Computed values

GGA-PBEsol run on beta-W-type Nb3In finished: N(E) within ~0.4 eV of EF = 1.327 states/eV per atom
mBEEF run on Sr3CaCu2Sb2 (space group P-4m2) (remark: doubtful: it includes the strain energy of another functional's geometry) finished: heat of formation = -0.58 eV/atom